Task: estimate the r2SCAN meta-GGA result for DyCdGa (space group P-62m).
Answer: plasma frequency 1.75 eV, rms Fermi velocity 4.63 ×10⁵ m/s, resistivity times mean free path 79.1 ×10⁻¹⁶ Ω m², lowest plasma frequency 1.24 eV, highest plasma frequency 2.46 eV and resistivity times mean free path along best axis 41.4 ×10⁻¹⁶ Ω m²

Q: What does r2SCAN meta-GGA give for HfPtSi2 (space group Cmcm)?
A: The plasma frequency is 3.36 eV, the rms Fermi velocity is 6.70 ×10⁵ m/s, the resistivity times mean free path is 31.2 ×10⁻¹⁶ Ω m², the lowest plasma frequency is 2.63 eV, the highest plasma frequency is 3.76 eV and the resistivity times mean free path along best axis is 24.9 ×10⁻¹⁶ Ω m².